Simulation summary

When Ru-for-Ni substitution at the (111) twin boundary of MnP-structure NiSi (0.88 solute atoms/nm²) is calculated with RPBE (remark: not checked against measurements), the segregation energy at the most favorable site relative to the corresponding bulk NiSi site, negative if segregating is -0.24 eV.